{"formula": "monoclinic hafnium dioxide", "sg": "P21/c", "case": "tungsten–lanthanum complex (W_Hf–La_Hf), charge -2, spin 3/2, about C1 symmetry, nucleus: O with 1 Hf at 2.02 Å, 1 W at 2.03 Å and 1 La at 2.24 Å, 2.03 Å from the atom with the most spin", "xc": "DD-PBE0 on HSE06 geometries", "Fermi contact hyperfine coupling a_iso of ¹⁷O [MHz]": 1.59, "¹⁷O anisotropic hfi parameter (A∥ − a)/2 [MHz]": 1.78, "electric quadrupole interaction constant eQV_zz/h of O-17 [MHz]": -2.81, "spin density integrated over the atom's Voronoi cell [electrons]": 0.107}